DFT (LDA) predicts that D022 Pd3Ta [No. 139] has a density of states within about 0.2 eV of the Fermi level of 0.374 states/eV per atom and a mean Fermi velocity of 5.202 10⁵ m/s. DFT (r2SCAN) predicts that Al4Ni2AgPt [No. 38] has a density of states within about 0.2 eV of the Fermi level of 0.303 states/eV per atom. vdW-DF-C09 predicts that 1T-WSe2 [P-3m1] has a density of states within about 0.2 eV of the Fermi level of 0.395 states/eV per atom and a mean Fermi velocity of 4.145 10⁵ m/s. AM05 predicts that TiZrHfN2 [No. 8] has a density of states within about 0.2 eV of the Fermi level of 0.438 states/eV per atom. MS-PBEl gives AlCuAg2Sc4 [No. 166] a density of states within about 0.2 eV of the Fermi level of 0.700 states/eV per atom. DFT (LDA) predicts that PtCoMnHf [No. 47] has a density of states within about 0.2 eV of the Fermi level of 0.892 states/eV per atom, a mean Fermi velocity of 3.135 10⁵ m/s, a spin polarisation near the Fermi level of -31.93 %, a shear modulus (Hill average) of 79.08 GPa, a Young's modulus (Hill average) of 207.0 GPa and a largest spin moment on one atom of 2.833 μB. DFT (r2SCAN) gives monoclinic Pt3Si (ε_biax = +0.75% in the (001) plane) a density of states within about 0.2 eV of the Fermi level of 0.196 states/eV per atom, an energy relative to the unstrained cell of 1.378 meV/atom and a mean in-plane stress, positive in tension of 1.941 GPa. WC predicts that Sn2Fe2Y [No. 139] has a density of states within about 0.2 eV of the Fermi level of 0.556 states/eV per atom, a spin polarisation near the Fermi level of -30.97 % and a largest spin moment on one atom of 2.627 μB.